First-principles data

formula, symmetry, functional, result
TaNi2Zn, P4/mmm, r2SCAN, imaginary part of the interband dielectric function at 3 eV 11; imaginary part of the interband dielectric function at 5 eV 9.8
AlSnSe2, I4/mcm, r2SCAN+rVV10, mean atoms-in-molecules (AIM) charge on Al 2.21 e; mean atoms-in-molecules (AIM) charge on Sn 0.53 e; mean atoms-in-molecules (AIM) charge on Se -1.37 e
Sr2Ni3PtSn4, P-4m2, r2SCAN, width of the hyperbolic region 0.00 eV; absorptive part ε2 of the interband dielectric function averaged from 800 to 2500 nm 38
RbAgYF5, C2/c, r2SCAN, closest Y–F contact distance 2.15 angstrom; closest Ag–F contact distance 2.31 angstrom; closest Rb–F contact distance 2.81 angstrom
Ag2CdGeTe2Se2, C2, r2SCAN+rVV10 shifted to the HSE06 gap, index of refraction for b-polarized light (589 nm) 2.91; refractive index n in the crystallographic c direction at λ = 589 nm 2.92; index of refraction for 589 nm light polarized perpendicular to the bc-plane 3.73
MgFeSn2, Cmcm, r2SCAN, electronic density of states at the Fermi level N(EF) 0.48 per eV per atom
RaSr2F6, I4/mmm, HSE06, calculated bandgap energy 7.98 eV
Sr2SiS4, Pnma, r2SCAN, closest Si–S contact distance 2.10 angstrom; closest Sr–S contact distance 2.94 angstrom
TbCd3, Cmcm, r2SCAN, compression modulus 64 GPa
EuICl, Pnma, r2SCAN+rVV10, closest Eu–Cl contact distance 2.97 angstrom; closest Eu–I contact distance 3.41 angstrom
Bi2MgF12, P-1, GW (G0W0@r2SCAN), calculated bandgap energy 6.29 eV
La2Mg4NiIr, Amm2, r2SCAN, closest Mg–Ni contact distance 2.74 angstrom; closest Mg–Ir contact distance 2.75 angstrom; closest La–Ni contact distance 2.94 angstrom; closest La–Ir contact distance 2.97 angstrom